Simulation summary

With r2SCAN, we obtain for tetragonal Ni2LuSi2 (I4/mmm, tetragonal) a net magnetic moment of 0.00 μB/atom.
With the learned potential PET-MAD, at its own relaxed structure and not DFT's, we obtain for rhombohedral Th3Ca2C4 (R-3m, rhombohedral) a volume in a learned potential, at its own relaxed structure of 20.99 Å³ per atom, a formation energy in a learned potential, at its own relaxed structures of -0.272 eV per atom and an energy above rivals in a learned potential, at its own relaxed structures of 102 meV per atom.
Calculations on rhombohedral Na2CdC2O6 (R-3, rhombohedral) with r2SCAN yield a formation energy of -1.71 eV/atom.
With r2SCAN, we obtain for CaSiN2 (I-42d) a calculated least direct gap of 4.69 eV. In the lab, CaSiN2 (orthorhombic, Pbca) shows an optical gap of 4.16 eV (approximate value, diffuse reflection spectrum).
Calculations on the (010) surface of MoAlB MAB phase (Cmcm) with PBE yield a surface energy of 1.80 J/m2.
With r2SCAN, we obtain for tetragonal Cu5CaSb (P4/nmm, tetragonal) a density of 7.02 g/cm³, a cohesive energy of 3.68 eV/atom and a states at Fermi level of 0.202 per eV per atom.
With the study of adsorption in HSE06 (starting from r2SCAN's structures), we obtain for a (001)-oriented surface of tetragonal ThOSe (P4/nmm, tetragonal) an adsorption energy of CO by HSE06 of -0.44 eV.
Calculations on the (HF)2(HCl)(H2S)(NH2F) system under study with B3LYP-D3(BJ) yield a largest H-F stretch of 9.65 pm.
Calculations on tetragonal Ga2Ir2La (P4/nmm, tetragonal) with LDA yield a volume of 18.1 Å³/atom.
Calculations on trigonal ZnCdSeS (P3m1, trigonal) with r2SCAN+rVV10 yield a formation energy of -0.81 eV/atom.
Calculations on LiPd2Bi (Fm-3m) with r2SCAN yield a formation energy of -0.42 eV/atom.
Calculations on ZrNF (R-3m) with vdW-DF3-opt2 yield a formation energy of -2.70 eV/atom.
Calculations on trigonal Hf2Mg2NaC (P-3m1, trigonal) with r2SCAN yield a net magnetic moment of 0.00 μB/atom.
Calculations on HfPd2 (I4/mmm) with r2SCAN yield a density of 12.91 g/cm³, an energy above competing phases of 7 meV/atom and a states at Fermi level of 0.59 per eV per atom.
Calculations on tetragonal Ga2Be2S5 (P-4, tetragonal) with r2SCAN+rVV10 yield a volume of 18.1 Å³/atom.
With r2SCAN+rVV10, we obtain for a (111)-oriented surface of L10 RhTi a work function of 3.55 eV.
With r2SCAN+D4, we obtain for monoclinic ZrHfTe2O8 (P21, monoclinic) a density of 7.16 g/cm³ and an energy above competing phases of 19 meV/atom.
Calculations on trigonal PbO2 (P-3m1, trigonal) with r2SCAN yield an electronic permittivity by r2SCAN of 6.36. As measured, PbO2 (rutile type, P42/mnm) has an electronic permittivity of 6.76 (from n squared).
Calculations on a (10-1)-oriented surface of monoclinic Al3CoO6 (P2, monoclinic) (without spin polarization) with r2SCAN (remark: may be polar) yield a surface energy of 2.61 J/m2.
With r2SCAN, we obtain for orthorhombic AlCa3P3 (Cmce, orthorhombic) a net magnetic moment of 0.00 μB/atom.
Calculations on PtSi39 (I-4) (element: Pt) with PET-MAD, harmonic, on a structure that the potential relaxed and DFT didn't yield a lowest optical phonon at Γ (negative if imaginary) by a learned potential of 79 cm⁻¹, a highest phonon at Γ without the LO shift by a learned potential of 500 cm⁻¹, a lowest phonon among the waves that double the cell (negative if imaginary) by a learned potential of 70 cm⁻¹, a most imaginary phonon (negative, or 0 if there is none) by a learned potential of 0 cm⁻¹, a top of the phonon spectrum by a learned potential of 500 cm⁻¹ and a mean phonon frequency by a learned potential of 320 cm⁻¹.
Calculations on NpPo2 (P4/nmm) with r2SCAN yield a volume of 33.7 Å³/atom.
With r2SCAN, we obtain for tetragonal TaIrO4 (I41md, tetragonal) a formation energy of -2.06 eV/atom.
With HSE06, we obtain for tetragonal Mg3BN3 (P4/mmm, tetragonal) a calculated least direct gap of 1.50 eV.
With VASP (PBE), we obtain for MOS stack (gate TaC, dielectric 2.5 nm HfO2, IL 0.5 nm SiO2) with 1 Mo and 3 Ru at the contact plane and 3 N at the O plane a threshold voltage of 0.540 V, a log10 of the gate leakage of -7.33 A/cm² and an effective work function of 4.74 eV.
With vdW-DF3-opt2, we obtain for trigonal GaTbI (P-3m1, trigonal) (remark: 4f moments left out) a net magnetic moment of 0.00 μB/atom.
With HSE (32% exact exchange), we obtain for Si in Al43Ga5N48 at −1.5% strain an energy over the unstrained binaries of 30 meV per cation.
With HSE (33% exact exchange) defect energies in mass action, we obtain for AlSb, doped with 10^18.7 cm⁻³ Zn, grown at 700 °C with anion share 0.9 a log10 of the holes per cm³ of 18.70 and a supersaturation of -0.533 eV.
Calculations on hexagonal Ni2Y2I (P63/mmc, hexagonal) with r2SCAN (remark: the magnetic order is undecided) yield a net magnetic moment of 0.03 μB/atom.
With r2SCAN, we obtain for hexagonal Al10Cu2Nd6H (P-6, hexagonal) (without spin polarization) a density of 5.29 g/cm³ and a states at Fermi level of 0.447 per eV per atom.
Calculations on the Ba center in 10-nm-thick Ga24In12N36 with VASP (PBE+U) yield a level above the valence edge of 0.9872 eV, a barrier to electron capture of 0.228 eV, a log10 of the SRH lifetime of -7.19 s and a log10 of the internal quantum efficiency at 10 A/cm² of 1.50 %.
Calculations on monoclinic SnTi7Pb2O20 (P2/c, monoclinic) with r2SCAN+rVV10 yield a formation energy of -2.76 eV/atom.